Computed values

formula	system	theory	remark	adsorption energy relative to that on the clean surface (positive = destabilized) [eV]
MoOCl3* on Cl-precovered Mo(110), 8.0 Cl nm⁻²	1.12 nm² surface supercell	r2SCAN+rVV10//rev-vdW-DF2	the same calculation in rev-vdW-DF2 missed its lab check on clean surfaces; the layer rearranges into a higher form than its reference, and a lower one may exist; an adsorbed state may be short-lived; it may split as it lands	4.78
(CH3)3CNH2 on the Ru(0001) surface at a cod precoverage of 1.3 molecules nm⁻²	1.59 nm² cell, cod: 1,5-cyclooctadiene	r2SCAN+rVV10//rev-vdW-DF2	the same calculation in rev-vdW-DF2 missed its lab check on clean surfaces; the clean surface's cell may differ in width	0.25